Simulation summary

Within DFT-PBEsol, FeVB (P6̄2m) is found to have a crystal density of 7.064 g/cc, a ⟨dNN⟩ of 2.147 Å, a lattice parameter a of 5.698 Å, a cell parameter along the c axis of 2.950 Å and an average of the 11 shortest interatomic distances from the V site of 2.398 Å.

Within DFT-PBEsol, Sn₃HfO₈ (P2/m) is found to have a crystal density of 7.479 g/cc, a ⟨dNN⟩ of 2.070 Å, a lattice parameter a of 4.791 Å, a lattice constant b of 3.206 Å, a cell parameter along the c axis of 9.578 Å and a β (conventional cell) of 90.22 deg.

Within DFT-PBEsol, BiRuAl2O6 (R3) is found to have a crystal density of 7.315 g/cc, a ⟨dNN⟩ of 1.937 Å, a lattice parameter a of 5.193 Å, a cell parameter along the c axis of 13.41 Å and an avg. 1NN shell distance (Al site) of 1.909 Å.

Within DFT-PBE, B6AlP7 (R3m) is found to have a crystal density of 2.862 g/cc, a ⟨dNN⟩ of 1.993 Å, a lattice parameter a of 3.275 Å, a cell parameter along the c axis of 57.85 Å and an average of the 4 shortest interatomic distances from the B site of 1.991 Å.

Within DFT-PBEsol, Ni₄O₅ (Cmcm) is found to have a crystal density of 6.768 g/cc, a ⟨dNN⟩ of 1.912 Å, a lattice parameter a of 2.793 Å, a lattice constant b of 9.345 Å, a cell parameter along the c axis of 11.84 Å and an average of the 6 shortest interatomic distances from the Ni site of 1.995 Å.

Within DFT-PBEsol, Al₂YLaO₆ (Imm2) is found to have a crystal density of 5.990 g/cc, a ⟨dNN⟩ of 1.979 Å, a lattice parameter a of 5.284 Å, a lattice constant b of 7.464 Å, a cell parameter along the c axis of 5.310 Å and an average of the 5 shortest interatomic distances from the Y site of 2.333 Å.

YNa₃Cl₆ (Fm3̄m) was studied in DFT-r2SCAN, where its crystal density equals 2.132 g/cc, its ⟨dNN⟩ equals 2.827 Å, its lattice parameter a equals 10.49 Å and its minimum nearest-neighbour distance for Y equals 2.602 Å.

Within DFT-PBEsol, Cd₄RbP₃ (R3̄m) is found to have a crystal density of 5.325 g/cc, a ⟨dNN⟩ of 2.690 Å, a lattice parameter a of 4.337 Å, a cell parameter along the c axis of 36.06 Å and an average of the 12 shortest interatomic distances from the Rb site of 3.626 Å.

Within DFT (LDA), NbTa₂HfSi₄ (Pmm2) is found to have a crystal density of 9.820 g/cc, a ⟨dNN⟩ of 2.636 Å, a lattice parameter a of 3.324 Å, a lattice constant b of 7.937 Å, a cell parameter along the c axis of 4.779 Å and an average of the 12 shortest interatomic distances from the Nb site of 2.860 Å.

Within DFT-r2SCAN, antifluorite Mg2Sn (Fm-3m) is found to have a crystal density of 3.602 g/cc, a ⟨dNN⟩ of 2.926 Å, a lattice parameter a of 6.757 Å and an average of the 8 shortest interatomic distances from the Sn site of 2.926 Å. Measurements on it find a density of 3.53 g/cm³ (298 K) and a = 6.765 Å (300 K).

In₂Sb₂SeSTe₄ (Imm2) was studied in DFT-PBEsol, where its crystal density equals 6.549 g/cc, its ⟨dNN⟩ equals 2.926 Å, its lattice parameter a equals 4.230 Å, its lattice constant b equals 6.051 Å, its cell parameter along the c axis equals 21.69 Å and its average of the 6 shortest interatomic distances from the In site equals 3.025 Å.

Within DFT-PBE, rock-salt AgF (Fm3̄m) is found to have a crystal density of 6.684 g/cc, a ⟨dNN⟩ of 2.507 Å, a lattice parameter a of 5.014 Å and an average of the 6 shortest interatomic distances from the Ag site of 2.507 Å. In experiments on AgF (Fm-3m), the density is 7.076 g/cm³ (293 K) and a = 4.92 Å (rocksalt, 298 K).